Task: estimate the r²SCAN result for substitutional F at the O site in low-density amorphous InGaZnO4 (ρ = 5.53 g/cm³) (original O-site coordination: 1 Ga + 3 In at 1.90, 2.25, 2.25 and 2.32 Å, respectively) (remark: a learned potential made the glass; not checked against measurements; one site in one model).
Answer: V_O filling energy per ½F2 (charge 0 vacant, +1 occupied, ε_F at the CBM, negative if energy is released) -3.73 eV and V_O filling energy per ½F2 (charge +2 vacant, +1 occupied, ε_F at the CBM, negative if energy is released) -4.03 eV